Computed values

Li5NBr2 (space group Immm) was studied in DFT-PBEsol (remark: without LO-TO splitting), where its highest Γ-point phonon frequency equals 663 1/cm.
Within DFT-PBEsol, InGaAl3P5 (space group Imm2) (+0.5% biaxial strain in the (001) plane) (remark: without LO-TO splitting) is found to have a highest Γ-point phonon frequency of 455 1/cm.
Ga3In2As4Sb (space group R3m) was studied in DFT-r2SCAN (remark: without LO-TO splitting), where its highest Γ-point phonon frequency equals 258 1/cm.
YTiSe (space group P4/nmm) was studied in MACE-MPA-0 (machine-learned potential) (remark: without LO-TO splitting), where its highest Γ-point phonon frequency equals 212 1/cm.